Computed values

orthorhombic BiSbSe3 (Pnma) by r2SCAN+rVV10, without spin-orbit coupling, averaged at 300 K, over all directions → ⟨mh*⟩ 1.39 m0
paraelectric NbLiO₃ by DFT-HSE06 → electronic part of the relative permittivity (εel) 5.19, lowest zone-center optical phonon frequency -224 cm^-1, top of the phonon spectrum at Γ with the LO–TO correction applied 907 cm^-1; vs expt.: NbLiO3 (R3c): electronic permittivity 4.5 (single crystal, at 1060 nm, square of refractive index at 1.06 um)
V₂Ti₂O₉ (C2/c, monoclinic) by DFT-r2SCAN → mass per unit volume 4.21 g/cm3, signed distance to the hull of all other phases (positive above) 46 meV/atom, cohesive energy Ec 6.24 eV per atom
Ni₈FeMn (P4/m, tetragonal) by DFT-r2SCAN → mass per unit volume 8.80 g/cm3, signed distance to the hull of all other phases (positive above) 58 meV/atom, cohesive energy Ec 4.60 eV per atom, DOS at the Fermi level 0.88 per eV per atom
Ga₂Ca₂O₅ (Pbcm, orthorhombic) by DFT-HSE06 → E_form -2.46 eV per atom
SnCd₅Cs₂Se₈ (Cc, monoclinic) by DFT-HSE06 → calculated E_gap 1.89 eV
W₆VO₁₂ (R3, rhombohedral) by DFT-HSE06 → calculated smallest valence-to-conduction band separation at the same k-point 1.31 eV, calculated Eg^SOC 1.15 eV
Ti2Nb7O9 (P4/mmm) by r2SCAN+U → maximum local magnetic moment 0.31 μB, magnetisation μ0M 0.00 T, abs((N_↑ − N_↓)/(N_↑ + N_↓)) at EF 0.00 %, energy by which FM order is favored over the best competing order -14 meV per magnetic atom
1T-TaSe₂ by DFT-r2SCAN → width of the energy window where the principal components of Re ε differ in sign 0.43 eV, chroma C* 24, CIELAB L* 68, CIELAB red–green component 7, b* color value (+ yellow, − blue) 23, minimum ħω_p over polarizations 2.84 eV
SiBC₂ (F4̄3m, cubic) by DFT-r2SCAN → bulk modulus K 127 GPa
Li5Ni4GaTi2O12 (C2) by DFT-HSE06 → calculated smallest valence-to-conduction band separation at the same k-point 4.19 eV
Ge(TeO3)2 (P21/c) by derived from HSE06, and from the Bethe-Salpeter equation (on r2SCAN's bands, from G0W0's gap), with any spin-orbit correction → excitation energy of the lowest optically active exciton, including any spin-orbit correction 5.25 eV
BiLa₃S₆ (R3̄, rhombohedral) by DFT-HSE06 → calculated smallest valence-to-conduction band separation at the same k-point 3.21 eV, calculated Eg^SOC 2.33 eV
BeCdSe₂(102) surface (I4̄2d, tetragonal) by DFT-r2SCAN → surface energy γ 0.42 J m-2
Si₂O₇ (R3̄m, rhombohedral) by HSE06, on the structure from r2SCAN, of the electrons alone, at long wavelengths → birefringence Δn calculated with HSE06 0.136, refractive index from the HSE06 hybrid functional 1.406
CaGeN2 (Pca21) by DFT-r2SCAN → hydrostatic piezoelectric coefficient dh 0.2 pC/N, minimum principal strain per unit electric field along the polar axis -1.5 pC/N, maximum shear piezoelectric coefficient 3.2 pC/N, highest piezoelectric coupling k² for thickness-shear vibration 0.8 %, figure of merit for sensing in a substrate-clamped film 3.9 GV/m
VOF (I4/m) by r2SCAN+U → mean atomic volume 13.5 Å3/atom
BiSbS₃ (Pnma, orthorhombic), carriers: electrons by HSE06 with spin-orbit coupling where it matters → effective mass of electrons 0.56 m0
La₂Ba₃Te₁₀ (I4/mmm, tetragonal) by DFT-r2SCAN → minimum ħω_p over polarizations 0.32 eV, ratio of the second-largest to the largest principal plasma energy 1, fraction of incident solar radiation absorbed by a flat surface 46 %, plasmonic quality factor −ε1/ε2 at 1064 nm 3.39, R(1064 nm) 68 %, polarised reflectance contrast ΔR at 1064 nm 72 points
ScY₂K₃S₆ (C2/m, monoclinic), gap: HSE06, wavelength: 193, period: 100, width: 30, height: 150 by an index that was given by hand (remark: with an index that was given by hand) → WGP extinction ratio at 193 nm 62.9 dB, wire-grid polarizer transmittance at 193 nm 28 %, 193 nm refractive index (RI) of the film 2.21, 193 nm k value of the film 1.18
Bi₃SbS₆ (R3, rhombohedral) by r2SCAN+rVV10 with the gap of HSE06, with independent particles → 248 nm k value of the film 2.56, 248 nm refractive index (RI) of the film 2.04
Sc₃Te₂S₂ (C2/m, monoclinic) by Eliashberg theory (on r2SCAN's linear response, with PBEsol's spin-orbit correction) → r2SCAN electronic specific heat coefficient γ, including any spin-orbit correction 6.11 mJ/(mol K²), anisotropic Eliashberg Tc (r2SCAN, with any spin-orbit correction) 0.0 K, λ 0.24, Tc from the isotropic Eliashberg equations using r2SCAN with any SOC correction applied 0.0 K, λ × mean-squared phonon energy from r2SCAN (SOC correction included, if any) 128 meV², logarithmic average phonon frequency ω_log 19.4 meV
Tl₂SiTe₃ (Pnma, orthorhombic) by r2SCAN+rVV10 → bulk modulus K 23 GPa
Fe₄Ge (I4/m, tetragonal) by DFT-r2SCAN → magnetic moment per atom 2.06 μB/atom